With PET-OMat-S (machine-learned potential), we obtain for CuAu-ordered GaSb0.5As0.5 a maximum zone-centre vibrational frequency of the computational cell of 230.6 cm-1.

Calculations on rock-salt lithium chloride with GGA-PBE yield a maximum zone-centre vibrational frequency of the computational cell of 210.6 cm-1.

With Stillinger-Weber (force field), we obtain for a 2D slab of W3Se4S2 a maximum zone-centre vibrational frequency of the computational cell of 460.4 cm-1.

With LDA, we obtain for alpha-quartz germanium dioxide a maximum zone-centre vibrational frequency of the computational cell of 913.9 cm-1.

Calculations on rhombohedral LaAlO3 in R-3c with GGA-PBEsol yield a maximum zone-centre vibrational frequency of the computational cell of 754.9 cm-1.

With PET-OMat-S (machine-learned potential), we obtain for SnGeSi5C5 in Cm a maximum zone-centre vibrational frequency of the computational cell of 1044 cm-1.

With GGA-PBE, we obtain for Cs3KCl4 in Pm-3m a maximum zone-centre vibrational frequency of the computational cell of 115.0 cm-1, a mixing enthalpy with respect to Fm-3m KCl and Fm-3m CsCl of 24.18 meV atom⁻¹, a shear modulus (VRH average) of 6.60 GPa, a VRH-averaged elastic modulus E of 16.96 GPa, a Voigt-Reuss-Hill Poisson ratio ν_VRH of 0.285 and a polycrystalline longitudinal sound velocity of 2.765 km s⁻¹.

With SevenNet-0 (machine-learned potential), we obtain for Cd2HfSnO6 in Cm a maximum zone-centre vibrational frequency of the computational cell of 659.1 cm-1 and a mixing enthalpy with respect to C2/m CdSnO3 and C2/m CdHfO3 of 3.576 meV atom⁻¹.